Computed values

formula	space group	method	remark	result	expt.
spinel ZnGa2O4	Fd-3m	r2SCAN+rVV10	-	calculated minimum vertical gap between the valence and conduction bands 3.42 eV	-
Ag₂Te₃O₈	P1̄	r2SCAN	-	calculated minimum vertical gap between the valence and conduction bands 1.81 eV	-
LiSc2Ti2N5	P-1	HSE06	-	calculated minimum vertical gap between the valence and conduction bands 1.79 eV; crystal density 4.30 g cm⁻³	-
Al(NH₃)PO₄	P3	HSE06	-	calculated minimum vertical gap between the valence and conduction bands 7.10 eV	-
magnesium cadmium zinc selenide (MgCd₂ZnSe₄)	I4̄	HSE06	-	calculated minimum vertical gap between the valence and conduction bands 2.18 eV; calculated fundamental gap including spin–orbit effects 2.05 eV	-
GaAl3P4	P3m1	HSE06	-	calculated minimum vertical gap between the valence and conduction bands 2.74 eV	-
RbAu (rubidium auride)	P6₃/mmc	HSE06	-	calculated minimum vertical gap between the valence and conduction bands 3.26 eV; calculated fundamental gap including spin–orbit effects 3.20 eV; crystal density 4.15 g cm⁻³; energy relative to competing phases 92 meV atom⁻¹	RbAu (CsCl type, Pm-3m): density 6.78 g/cm³
AuHf₂(PO₄)₃	C2	HSE06	-	calculated minimum vertical gap between the valence and conduction bands 4.84 eV; calculated fundamental gap including spin–orbit effects 4.62 eV	-
strontium lanthanum copper oxide (SrLa₂Cu₂O₇)	I4/mmm	r2SCAN	-	calculated minimum vertical gap between the valence and conduction bands 0.76 eV	-
marcasite-type RuAs2	Pnnm	HSE06	-	calculated minimum vertical gap between the valence and conduction bands 1.55 eV	-
lithium scandium fluoride (Li₅ScF₈)	P4₃32	HSE06	-	calculated minimum vertical gap between the valence and conduction bands 9.19 eV	-
GdMgAlO4	Pnma	HSE06	-	calculated minimum vertical gap between the valence and conduction bands 5.10 eV	-
magnesium zinc oxide (Mg₂ZnO₃)	I4/mmm	HSE06	-	calculated minimum vertical gap between the valence and conduction bands 5.22 eV	-
copper gallium aluminum sulfide (Cu₂GaAlS₄)	I4̄	HSE06	-	calculated minimum vertical gap between the valence and conduction bands 2.61 eV; crystal density 3.88 g cm⁻³; energy relative to competing phases 1 meV atom⁻¹	-
ZnHfTa2O8	P-421m	HSE06	-	calculated minimum vertical gap between the valence and conduction bands 4.60 eV; crystal density 8.61 g cm⁻³; energy relative to competing phases 30 meV atom⁻¹	-
HoWO₄Cl	C2/m	r2SCAN	4f levels left out	calculated minimum vertical gap between the valence and conduction bands 3.94 eV	-
Al2Te3	P-3m1	HSE06	-	calculated minimum vertical gap between the valence and conduction bands 1.75 eV	Al2Te3 (hexagonal, P63mc): band gap 2.2 eV
YAcS3	Pnma	HSE06	-	calculated minimum vertical gap between the valence and conduction bands 3.48 eV; calculated fundamental gap including spin–orbit effects 3.44 eV	-
potassium sodium copper selenide (K₃NaCu₄Se₄)	P4mm	HSE06	-	calculated minimum vertical gap between the valence and conduction bands 1.02 eV; calculated fundamental gap including spin–orbit effects 0.94 eV	-
LiAlSiO₄	Pc	HSE06	-	calculated minimum vertical gap between the valence and conduction bands 7.18 eV	-
magnesium cadmium telluride (MgCd₃Te₄)	I4̄2m	HSE06	-	calculated minimum vertical gap between the valence and conduction bands 1.95 eV; calculated fundamental gap including spin–orbit effects 1.66 eV	-
KCu2H3P2O8F2	C2/m	HSE06	-	calculated minimum vertical gap between the valence and conduction bands 4.28 eV	-
Sr3MgCdAs2Se2	P2/m	r2SCAN+rVV10	-	calculated minimum vertical gap between the valence and conduction bands 1.68 eV	-
LiGaTe₂ (lithium gallium telluride)	P4₁2₁2	HSE06	-	calculated minimum vertical gap between the valence and conduction bands 2.49 eV; calculated fundamental gap including spin–orbit effects 1.84 eV	LiGaTe2 (chalcopyrite, I-42d): band gap 2.31 eV, band gap 2.41 eV (single crystal, 298 K)